[harmonic free energies on optB88-vdW//rev-vdW-DF2] NH₃(ads) on RuAl(110), mixed Al–Ru termination, 1.01 nm² surface supercell (remark: not checked against measurements; rough, and ignores reactions): equilibrium coverage (200 °C, under 10 Pa of NH3) = 0.0 per nm², equilibrium coverage (300 °C, under 10 Pa of NH3) = 0.0 per nm², equilibrium coverage (400 °C, under 10 Pa of NH3) = 0.0 per nm²